At the HSE06 on r2SCAN+rVV10 geometries level, a single layer of SnS-type PbSnSSe with Sn and S in the upper sublayer and Pb and Se in the lower sublayer (PE phase, fixed FE cell) (remark: not checked against measurements) shows an energy relative to the polar phase of 101.71 meV per 4-atom cell.

According to BEEF-vdW on rev-vdW-DF2 geometries, an ordered monolayer of the amine C10H6F17N (R-NH2 → RNH2*, R = 1H,1H,2H,2H-perfluorodecyl) on uncoated MgO(100) substrate (molecular coverage 2.84 nm⁻², 1 per periodic cell) (remark: this kind of calculation missed its lab check; such changes were mostly too negative) has a vacuum level shift ΔE_vac on coating, excluding band bending of -0.50 eV.

According to r²SCAN, a Zn atom (bonded to 5 O; 3.52 Å from the defect) at interstitial H (charge +1; as a hydroxyl; nearest metals In at 2.4 Å, Zn at 2.4 Å, Zn at 2.5 Å, Zn at 2.6 Å and Zn at 2.7 Å) in amorphous In-Ga-Zn oxide (In:Ga:Zn = 2:1:3) (remark: such values missed their lab check; a learned potential made the glass) has a QCC C_Q for Zn-67 of 15.3 MHz and an asymmetry η_Q of the quadrupole coupling tensor of 0.68.

According to r2SCAN+rVV10, a shorted capacitor of polar (Pca21) Hf0.5Zr0.5O2 (001) on Ti-ended TiN(111) and under Au(111) (8 cation planes thick, ordered alloy, rock-salt TiN and fcc Au strained to fit the film, abrupt single-domain model, polarization counted from cubic fluorite, polarized away from the top interface, planes counted from the interface that the polarization points away from) (remark: not checked against measurements; the film became distorted at an interface) has a polar cation–anion offset (out of plane, cation plane no. 2) of 0.26 Å, a polar cation–anion offset (out of plane, cation plane no. 3) of 0.18 Å, a polar cation–anion offset (out of plane, cation plane no. 4) of 0.20 Å, a polar cation–anion offset (out of plane, cation plane no. 5) of 0.20 Å, a polar cation–anion offset (out of plane, cation plane no. 6) of 0.20 Å and a polar cation–anion offset (out of plane, cation plane no. 7) of 0.13 Å.

According to r²SCAN, the magnesium–oxygen complex (MgGa–OAs) in zinc-blende GaAs (space group F-43m, no. 216) (most favourable atomic arrangement for each defect charge) has a charge-state transition level (0/-) referenced to the VBM of 0.93 eV, a pressure derivative of the (0/-1) level position above the valence-band maximum of -13 meV/GPa and a d[E_C − ε(0/-1)]/dP of 124 meV/GPa.

According to r²SCAN, the aluminum–fluorine complex (AlY–FO) in cubic Y2O3 (most favourable atomic arrangement for each defect charge) (remark: not checked against measurements) has a relaxation volume for q = -1, E_F at the VBM of 1.7 Å^3, a charge-state -1 relaxation volume, Fermi level pinned to the conduction band edge of -2.7 Å^3, a lower bound over defect orientations of the formation energy change per unit tensile biaxial strain in the (001) plane, charge -1, Fermi level at VBM of -33 meV/%, a largest (most positive) strain derivative of the formation energy among defect orientations, (001) biaxial tension, charge state -1, Fermi level at the valence band maximum of 5 meV/%, a dE_f/dε for uniaxial stress ∥ [110] (ε > 0 in tension, q = -1, E_F = E_VBM, min. over orientations) of -69 meV/% and a maximum strain derivative of the defect formation energy over orientations, uniaxial tension along [110], charge state -1, Fermi level at the VBM of 63 meV/%.

According to HSE, an O vacancy near the interface of monoclinic HfO2(001) on amorphous SiO2 (2.0 Å into the amorphous SiO2 from interface 1) (remark: one site in one model; a metastable level; this method missed its lab check) has an ε(+2/+1) − E_VBM (monoclinic HfO2) of 4.26 eV.

At the r2SCAN-D4//ωB97X-D3(BJ) level, the reactant complex of the gas-phase protolysis Ta(CH3O)2(OH)3 + H2O → Ta(CH3O)(OH)4 + CH3OH (singlet) (remark: not checked against measurements) shows an enthalpy at 298 K with respect to the infinitely separated reactants of -43.6 kJ/mol.

According to HSE06 on r2SCAN geometries, a Ga atom (bonded to 4 O; to 5 O without the defect; 2.44 Å from the defect) at interstitial H (charge -1; as H on metal; nearest metals In at 1.7 Å, Ga at 2.4 Å, Ga at 2.9 Å, In at 2.9 Å and In at 3.2 Å) in amorphous In-Ga-Zn oxide (In:Ga:Zn = 3:1:1) (remark: such values missed their lab check; a learned potential made the glass; usually not the lowest form at this charge) has a C_Q (e²qQ/h) of ⁷¹Ga of 30.0 MHz.

According to r2SCAN on HSE06 geometries, the germanium–silicon complex (GeZr–SiZr) in monoclinic ZrO2 (charge +1, spin 1/2, about C1 symmetry, nucleus: O with 3 Zr at 2.12 to 2.25 Å and 1 O at 2.14 Å, with the most spin) (remark: in a test radical the isotropic part was over 25% off the all-electron value) has an a_iso(¹⁷O) of -104 MHz and a uniaxial hyperfine constant b of the oxygen-17 nucleus (A∥ = a + 2b) of -87.3 MHz.

According to r2SCAN-D4//ωB97X-D3(BJ), the gas-phase ligand exchange TaH3(CH3O)2 + BH3 → TaH4(CH3O) + BH2OCH3 (remark: not checked against measurements) has a Δ_rH(298 K) of 52.9 kJ/mol.

At the PBE0-D3(BJ)/SMD//B3LYP-D4 level, the aqueous cleavage of the Si-N bond of SiF3-NHSi(CH3)3 (a cluster model of SiCN) by OH⁻ (3 further explicit waters, etchant at 1 mol/L, associative path) (remark: this method missed its lab check; the change with temperature is unreliable; another path, with a much lower barrier, may be taken instead; ωB97M-V's Si-N barriers are far below those from measured etch rates) shows a log10 k (Eyring, per bond, k in s⁻¹, 80 °C, 1 M etchant) of 6.0.

At the optB88-vdW//rev-vdW-DF2 level, B adatom overlayer on Rh(100) (surface cell area 1.16 nm²) (remark: the surface itself rearranges; lies above a mixture of thinner and denser layers in rev-vdW-DF2) shows an integral formation energy per adsorbate at 10.3 nm⁻², BH3(g)/H2(g) references of -1.76 eV.

At the LAK on r2SCAN geometries level, an O atom (bonded to 4 In; 2.75 Å from the defect) at interstitial H (charge +1; as a hydroxyl; nearest metals Ga at 2.5 Å, In at 2.6 Å, In at 2.8 Å, In at 3.1 Å and In at 3.3 Å) in amorphous In-Ga-Zn-O (In:Ga:Zn = 3:2:1) (remark: such values missed their lab check; a learned potential made the glass) shows a ¹⁷O quadrupole coupling constant (C_Q) of -2.56 MHz.

At the r2SCAN+rVV10 level, a gain peak (mostly the O-H stretch of weakly hydrogen-bonded OH bonded to Si; the highest in wavenumber of 3 such) in the infrared difference spectrum (after less before, reacting groups only, field normal to the surface, 20 cm-1 line width) of the step O-H* + HfCp2Cl2 → O-Hf(C5H5)2Cl* + HCl on Q³ α-cristobalite SiO2(101) surface (4.9 SiOH nm⁻²) (cell area 1.6 nm²) (remark: such values missed their lab check in r2SCAN+rVV10; the product may have lower forms) shows a harmonic frequency of 3800 1/cm.

At the DD-PBE0 on HSE06 geometries level, manganese at the silicon position (MnSi) in zinc-blende SiC (3C polytype, charge -1, spin 2, about Cs symmetry, nucleus: Si with 4 C at 1.82 to 1.89 Å, 3.11 Å from the atom with the most spin, mean of 2 alike) shows a spin-up minus spin-down electron count in the atom's Voronoi cell of 0.026 electrons.

At the optB88-vdW//rev-vdW-DF2 level, Ru(C2H5)Cl(CO)3* dissociation to Ru(C2H4)Cl(CO)3* + H* on the RuAl(110) surface exposing both Al and Ru (remark: the same calculation in rev-vdW-DF2 missed its lab check; a ligand is bound by another atom than usual) shows an E_TS − E_IS, with the adsorbed reactant as initial state of 1.45 eV.

According to HSE06 ΔSCF on r2SCAN geometries, a Zn atom (neighbours O at 1.86, 1.87 and 1.94 Å; nearest metal Zn at 3.03 Å; 2.13 Å from the defect) at an O vacancy (charge +2; the missing O was bonded to 1 In and 3 Zn; nearest metals Zn at 2.1 Å, Zn at 2.1 Å, In at 2.5 Å, Zn at 2.8 Å and In at 3.3 Å) in amorphous In-Zn-O with In:Zn = 1:3 (remark: not checked against measurements; a learned potential made the glass; without the cell's charged background, about 0.2 eV higher per unit of positive charge) has a Zn 2p core-level binding energy shift relative to the Zn average in the defect-free film of 0.92 eV.

According to r2SCAN+rVV10//rev-vdW-DF2, adsorbed Ir(CH2CHCH2)(CO)2 on Ir(100) (remark: the same calculation in rev-vdW-DF2 missed its lab check) has an E_f (vs. Ir(s), CH4(g), H2O(g), H2(g)) of 4.08 eV.

According to RPBE, an ordered substitutional alloy with Pb occupying 1/16 of the Mo sites in Mo (space group Im-3m, no. 229) (charge-neutral Mo15Pb cell with Pm-3m symmetry, uniaxial tensile loading along [100], all other stress components relaxed to zero) has a true stress at 15% elongation of 18.4 GPa.

According to optB88-vdW//rev-vdW-DF2, scission of Zr(CH3)I3* into ZrI3* and CH3* on Al-terminated ZrAl3 (110) in the D0₂₃ (ZrAl3-type) structure (remark: this method puts whole depositions too far uphill) has an energy of reaction with all species adsorbed separately of 0.27 eV.

According to PBEsol on rescaled r2SCAN geometries, Ar bound to the Ni vacancy in Ni2Si (space group Pnma, no. 62) (energetically preferred Ni site, 10 Ni and 6 Si in the coordination shell of Ar) (remark: not checked against measurements; the whole cell distorts with the interstitial, so it may depend much on the cell's size; the small cell strains the interstitial, raising its energy; includes the vacancy's move to another kind of site) has an interstitial Ar–vacancy binding energy without zero-point correction (positive = attractive) of 3.38 eV and an Ar–vacancy binding energy (relative to interstitial Ar, positive for attraction, with r2SCAN ZPE correction) of 3.38 eV.

According to GGA-PBEsol, the band of the Si-N stretch of NH2 bonded to Si (mixed with the motion of the slab's own bonds; rock of NH2 bonded to Si; 7 modes per cell) at the reacting site after the step N-MoF5* + N2H4 → N-MoF4(NHNH2)* + HF (earlier: MoF6 binds at N-H and loses F as HF; one surface proton had also moved) on β-Si3N4(0001) with 6.0 NH2/nm² and 6.0 NH/nm² (cell area 1.5 nm²) (remark: not checked against measurements; the product may have lower forms; rough, from few k-points) has a total in-plane IR intensity per cell (both components added) of 730 km/mol.

According to transition-state theory on r2SCAN+rVV10, a Nb adatom on Au(111) (remark: this method missed its lab check on barriers; the adatom is metastable, as it's lower once it enters or rearranges the surface; only a scale, as the barrier is under 3 kT) has an adatom hop rate per path along the easy diffusion direction at 25 °C of 1e+12 s⁻¹, an adatom hop rate per path along the easy diffusion direction at 100 °C of 1.3e+12 s⁻¹, an adatom hop rate per path along the easy diffusion direction at 250 °C of 1.7e+12 s⁻¹ and an adatom hop rate per path along the easy diffusion direction at 400 °C of 2e+12 s⁻¹.

At the PW6B95-D3(BJ)//ωB97X-D3(BJ) level, the addition OsO4(g) + N2H4(g) → OsO3(NH2NH)(OH)(g) (remark: not checked against measurements; part of the path wasn't followed, so the barrier may be higher) shows a singlet TS enthalpy relative to isolated reactants (T = 298 K) of 96.4 kJ/mol.

According to DD-RSH-CAM, Sr on Ga's site in zinc-blende GaP (space group F-43m) (remark: this method missed its lab check) has a highest thermodynamically stable charge state of 1 e and a lowest value of q among the stable charge states of -1 e.

At the r²SCAN level, an O vacancy with added 2 H near the interface of Si4O5N2 on Si(001) (4.7 Å into the amorphous Si4O5N2 from interface 1) (remark: one site in one model; the defect moves or rebonds away from this site; its rebonding leaves an atom further out short of a bond; the passivant doesn't stay bonded at the defect; not checked against measurements) shows a passivation energy gain relative to 2 free H atoms (positive = bound), for charge +2 both with and without the added atoms of 3.65 eV and a passivation energy gain relative to 2 free H atoms (positive = bound), for charge +1 both with and without the added atoms of 3.12 eV.

At the r2SCAN with a full core hole level, an O atom (neighbours Ga at 1.80 Å (which has 4 O), In at 2.09 Å (6 O), In at 2.19 Å (5 O)) in amorphous In-Ga-Zn-O (In:Ga:Zn = 2:1:1) (quenched sample no. 7, free of defects, convolved with a 1 eV broadening function, energies calibrated on the observed peak of ZnO) (remark: not checked against measurements; a learned potential made the glass) shows a peak absorption cross section at the oxygen K edge (1st peak out of 3) of 1.11 Mb, a σ_abs at O K-edge peak 2 of 3 of 0.69 Mb and an O K-edge XAS peak height (absolute cross section, 3rd of 3 peaks) of 0.70 Mb.

At the B3LYP-D4/C-PCM level, the second transition state in the aqueous cleavage of the Si-C bond of Si(OH)F2-CH3 (a cluster model of a low-k organosilicate) by F⁻ with NH4⁺ (3 further explicit waters, etchant at 1 mol/L, its parts already together, associative path; at this point: Si-O forms and 2 H transfers) shows a Si–C distance to the leaving group of 1.918 Å, a magnitude of the imaginary frequency ν‡ of 254 1/cm, a forming Si–O bond distance of 1.822 Å and a bond angle between the attacking and departing groups of 94 °.

According to r²SCAN, an In atom (bonded to 6 O; 3.89 Å from the defect) at an O vacancy (charge +2; the missing O was bonded to 1 In and 3 Zn; nearest metals In at 1.9 Å, Zn at 2.2 Å, Zn at 2.6 Å, Zn at 3.0 Å and Zn at 3.3 Å) in amorphous In-Zn-O with In:Zn = 1:1 (remark: such values missed their lab check, which had only other elements; a learned potential made the glass; includes a lasting rearrangement of the glass) has a ¹¹⁵In NMR quadrupolar coupling parameter C_Q of 287 MHz and an asymmetry η_Q of the quadrupole coupling tensor of 0.44.

At the PBE0-D3(BJ)/SMD//B3LYP-D4 level, the aqueous cleavage of the Si-N bond of SiF3-N(CH3)2 (a cluster model of SiCN) by water (helped by H3PO4) (3 further explicit waters, etchant at 1 mol/L, associative path) (remark: this method missed its lab check) shows a free energy of adduct intermediate IM3 with respect to the isolated reactants at 25 °C of -51.8 kJ/mol and a product-complex free energy at 25 °C, referenced to the free reactants of -93.7 kJ/mol.

At the GGA-PBEsol level, RuSi (space group Pm-3m, no. 221) (relaxed [111] tensile loading at a fixed hydrostatic pressure of 4 GPa, with the pressurized crystal as the stress and strain reference) (remark: past the first instability in r2SCAN) shows a true stress at 25% elongation of 23.9 GPa, a true stress at 27.5% elongation of 23.9 GPa, a true stress at 30% elongation of 23.9 GPa, a true stress at 32.5% elongation of 23.7 GPa, a true stress at 35% elongation of 23.6 GPa and a true stress at 37.5% elongation of 23.4 GPa.